a single Ar atom inserted into amorphous Ru50Ta50 (mean over cells) was studied in r2SCAN on a learned potential's geometries (remark: the chain of hops may not join up in DFT; a learned potential made the glass), where its mean elementary jump distance along the easiest system-spanning path equals 1.8 Å.